r²SCAN predicts that N on O's site in amorphous In-Ga-Zn oxide (In:Ga:Zn = 3:2:1) (at an O site originally bonded to Ga at 1.91 Å, In at 2.17 Å, In at 2.21 Å, Zn at 2.24 Å) (remark: a learned potential made the glass; not checked against measurements, and a related check on crystals missed; a single hole may be bound too weakly; one site in one model) has an effective U of the defect of 0.43 eV.
r2SCAN+rVV10 predicts that the reaction BH2* + H* → BH* + H2(g) (elimination from an adsorbed fragment; the group's H leaves with the other site's H) at the two atoms of one dimer (Si-BH2 and Si-H) on otherwise H-covered Si(001) with a (2×1) reconstruction (2.36 nm² cell) (remark: not checked against measurements) has a ΔEr at the best site identified, products at infinite separation of 1.58 eV.
r2SCAN+rVV10 gives the reaction Si-N + HF → Si-F + H-N of one molecule with one Si-N bond in vitreous Si4O5N2 (at one 1.73 Å bond picked as typical, with the attacked Si bonded to 2 O and 2 N, and the leaving N to 3 Si at angles of 131° and 131° to the bond, with the molecule beside it, before it reacts) (remark: a learned potential made the glass) a Bader charge on Si at the site of attack of 3.19 e, a Bader effective charge of the departing N atom of -2.29 e, a Bader charge of the fluorine from the molecule of -0.80 e and an atoms-in-molecules (AIM) net charge of the transferred hydrogen of 0.75 e.
ωB97M-V/SMD//B3LYP-D4 with 12 explicit outer waters predicts that [Cu(NCS)(H2O)3] in water (tetrahedral, singlet, ligand bound by 1 N; ligand, in any protonation state: thiocyanate) has a total outer-water charge (IAO) of 0.16 e.
r2SCAN+rVV10 predicts that the band of the rock of CH3 bonded to N (mixed with the bend of OH bonded to two Al; the 2nd highest in wavenumber of 3 such; 2 modes per cell) at the reacting site after the step O-H* + SiMe2(NMe2)2 → O-SiMe2(NMe2)* + HNMe2 on surface-hydroxylated α-Al2O3(0001) with bridge-bonded OH at an areal density of 15.3 nm⁻² (1.4 nm² cell) (remark: such values missed their lab check in r2SCAN+rVV10; the product may have lower forms) has a minimum harmonic wavenumber among the band's modes of 1156 cm-1 and a harmonic vibrational frequency of the band's highest mode of 1180 cm-1.
r2SCAN+rVV10 predicts that the coincidence interface of Mo(110) with Ti-terminated TiN(111) (matched at 14:13 surface cells, rotated by 0.8°, TiN strained by 0.2% and -2.7%) (remark: the same calculation in r2SCAN missed its lab check; an idealized interface) has a W_adh of 5.68 J/m².
r²SCAN gives N on O's site next to Zn on Ga's site in InGaZnO4 in P2/m (Ga and Zn ordered in rows, charge +3, C1 symmetry, local vibrational mode: the 3rd highest of 3, mostly of atoms other than the defect's N) (remark: its lab check passed, but had no case like this; may lie within the host's longitudinal optical band) a harmonic frequency of 727 cm-1 and a harmonic vibrational frequency with the defect's ¹⁴N replaced by ¹⁵N of 725 cm-1.
B2GP-PLYP-D3(BJ)//ωB97X-D3(BJ) gives the gas-phase dissociation CoCp(NH3) → Co(NH3) + Cp (remark: not checked against measurements; a ground state's spin is unsure) a bond cleavage energy at 0 K of 3.96 eV.
HISS predicts that Zn on Si's site in alpha-quartz SiO2 in P3221 (net spin 0 μB at charge 0 and 1 μB at charge -1) has a configuration-coordinate difference ΔQ between the q = 0 and q = -1 equilibrium geometries of 11.67 amu^½ Å and a peak atomic displacement for the 0/-1 charge-state pair of 1.16 Å.
r²SCAN predicts that Cu_Ga in zinc-blende GaP in No. 216 (in its lowest form at each charge) (remark: not checked against measurements) has a relaxation volume at charge -2, Fermi level at the top of the valence band of -5.7 Å^3, a relaxation volume (charge state -2, electron reservoir at the CBM) of 0.4 Å^3, a rate of change of the formation energy with equibiaxial tensile strain in (001), charge -2, Fermi level at the top of the valence band of 36 meV/% and a slope of defect formation energy vs. tensile strain, uniaxial stress along [110], charge -2, Fermi level at the valence band edge of 18 meV/%.
rev-vdW-DF2 predicts that the reaction Ir(acac)3(g) + 3/2 SiH4(g) → Ir(s) + 3/2 SiH3OC(CH3)(CHC(CH3)(O))(g) + 3/2 Hacac(g) (Hacac: acetylacetone (enol), acac: acetylacetonate) (remark: this method missed its lab check, putting depositions too far uphill) has an electronic energy change of the reaction, ΔE of -1.61 eV, a Gibbs free energy change at 200 °C for gaseous reactants and products each at 1 bar of -2.31 eV, a Gibbs free energy change at 300 °C for gaseous reactants and products each at 1 bar of -2.47 eV and a Gibbs free energy change at 400 °C for gaseous reactants and products each at 1 bar of -2.62 eV.
r2SCAN+rVV10 gives HCl on (2×2)-reconstructed GaAs(100) with one H per surface As dimer (coverage 0.78 per nm², intact) a surface deformation energy of 0.01 eV, an adsorbate preparation energy of 0.01 eV, an interaction energy between the deformed adsorbate and the deformed surface of -0.35 eV, a ΔEc,nl on adsorption (nonlocal dispersion term) of -0.13 eV, a ΔZPE_ads of 0.03 eV and a highest harmonic vibrational frequency of the adsorbate of 2501 cm-1.